{"compound": "Al3Sc", "space_group": "Pm-3m", "system": "L12 structure, in biaxial tension in (111), equal strains in the plane, free along its normal", "method": "r2SCAN", "change in volume when biaxially strained by 0.8% [%]": 1.3, "change in volume when biaxially strained by 2% [%]": 3.3, "change in volume when biaxially strained by 4% [%]": 6.4, "change in volume when biaxially strained by 6% [%]": 9.6, "change in volume when biaxially strained by 8% [%]": 12.9, "change in volume when biaxially strained by 10% [%]": 16.2}
{"compound": "calcium oxide (CaO)", "space_group": "Fm-3m", "system": "in tension along [100], other stresses relaxed", "method": "r2SCAN", "remark": "past the first instability in r2SCAN", "relative change in volume ΔV/V_0 under 10% tensile strain [%]": 6.4, "relative change in volume ΔV/V_0 under 12.5% tensile strain [%]": 8.1, "relative change in volume ΔV/V_0 under 15% tensile strain [%]": 9.9, "relative change in volume ΔV/V_0 under 17.5% tensile strain [%]": 11.8, "relative change in volume ΔV/V_0 under 20% tensile strain [%]": 13.6, "relative change in volume ΔV/V_0 under 22.5% tensile strain [%]": 15.5}
{"compound": "aluminum arsenide (AlAs)", "space_group": "F-43m", "system": "in compression along [100], other stresses relaxed", "method": "r2SCAN", "ΔV/V_0 at a compressive strain of 0.8% [%]": -0.3, "ΔV/V_0 at a compressive strain of 2% [%]": -0.7, "ΔV/V_0 at a compressive strain of 4% [%]": -1.4, "ΔV/V_0 at a compressive strain of 6% [%]": -2.0, "ΔV/V_0 at a compressive strain of 8% [%]": -2.6, "ΔV/V_0 at a compressive strain of 10% [%]": -3.3}
{"compound": "Sn", "space_group": "I4₁/amd", "system": "white-tin-type structure, in shear on (010) along [100], other stresses relaxed", "method": "r2SCAN", "shear-induced dilatation at 15.8% shear strain [%]": 0.4, "shear-induced dilatation at 16.2% shear strain [%]": 0.4, "shear-induced dilatation at 16.6% shear strain [%]": 0.3, "shear-induced dilatation at 17.5% shear strain [%]": 0.4}
{"compound": "W", "space_group": "Im-3m", "system": "ordered alloy with lithium at a site fraction x = 1/16 on the tungsten sublattice, neutral W15Li cell of symmetry Pm-3m, in tension along [100], other stresses relaxed", "method": "r2SCAN", "relative change in volume ΔV/V_0 under 1% tensile strain [%]": 0.4, "relative change in volume ΔV/V_0 under 2.5% tensile strain [%]": 1.1, "relative change in volume ΔV/V_0 under 5% tensile strain [%]": 2.1, "relative change in volume ΔV/V_0 under 7.5% tensile strain [%]": 3.1, "relative change in volume ΔV/V_0 under 10% tensile strain [%]": 3.9, "relative change in volume ΔV/V_0 under 12.5% tensile strain [%]": 4.4}
{"compound": "zirconium nitride (ZrN)", "space_group": "Fm-3m", "system": "in compression along [100], other stresses relaxed", "method": "r2SCAN", "remark": "past the first instability in r2SCAN", "ΔV/V_0 at a compressive strain of 23.5% [%]": -7.7, "ΔV/V_0 at a compressive strain of 24% [%]": -6.7, "ΔV/V_0 at a compressive strain of 24.7% [%]": -5.6, "ΔV/V_0 at a compressive strain of 25% [%]": -3.2}